First-principles data

Within rev-vdW-DF2, subsurface F (interstitial) at stepped Ir(211) (the most weakly bound atom of an adsorbed layer of 9.6 F atoms/nm² (7 per cell), with the others left on the surface, most stable site 2.15 to 4.3 Å deep) (remark: this method missed its lab check on pure metals) is found to have an energy with respect to surface-adsorbed F of 6.00 eV.
interstitial fluorine just below the silicon-terminated (011) surface of IrSi (axes b < a < c, the most weakly bound atom of an adsorbed layer of 5.1 F atoms/nm² (4 per cell), with the others left on the surface, most stable site up to 2.15 Å deep) was studied in rev-vdW-DF2 (remark: this method missed its lab check on pure metals; a host atom moved far off its site), where its energy with respect to surface-adsorbed F equals 3.69 eV.